Simulation summary

- h-BN, complex of N on the B site and B on the N site, at the measured lattice, charge -1, spin 1/2, about C1 symmetry, nucleus: B with 2 N at 1.38 to 1.47 Å and 1 B at 1.60 Å, 1.6 Å from the atom with the most spin: DD-PBE0 on HSE06 geometries (remark: this charge is never the stable one) a_iso(¹¹B) -5.05 MHz, dipolar hyperfine coupling T of ¹¹B (A∥ = a_iso + 2T) 16.6 MHz, boron-11 quadrupole coupling constant (QCC) 2.71 MHz, atomic spin population (Voronoi partitioning) 0.259 electrons